HSE predicts that Cs2SiP2 (Ibam) has a computed band gap of 2.0 eV. r2SCANh predicts that Ti7Pb24SiO40 (P1) has a computed band gap of 3.6 eV. HSE gives the calcium ruthenium vanadium oxide Ca7Ru16VO48 (P-31m) a computed band gap of 0.3 eV. r2SCANh predicts that the samarium gold antimonide Sm3Au3Sb4 (I-43d) (remark: 4f levels left out) has a computed band gap of 1.1 eV.